First-principles data

[r²SCAN+rVV10] Y2Sc4Te9 (P-3c1): average QTAIM atomic volume of Y = 16.3 Å3, average QTAIM atomic volume of Sc = 11.9 Å3, average QTAIM atomic volume of Te = 44.1 Å3
[DFT (r2SCAN)] TlC3H2S (P-1): single-crystal elastic constant C11 = 29.2 GPa, single-crystal elastic constant C12 = 11.1 GPa, single-crystal elastic constant C13 = 8.3 GPa, single-crystal elastic constant C22 = 21.2 GPa, single-crystal elastic constant C23 = 14.6 GPa, single-crystal elastic constant C33 = 56.1 GPa
[DFT (r2SCAN)] PtZn5 (Cmmm): N_5d(E_F) of Pt in states/(eV·Pt atom) = 0.15, N_3d(E_F) of Zn in states/(eV·Zn atom) = 0.006
[DFT (r2SCAN)] CsMg3ZnP3 (Pmm2): effective electron mass in the a direction = 0.34 mₑ, electron effective mass along [010] = 0.36 mₑ, electron effective mass along the c axis = 0.45 mₑ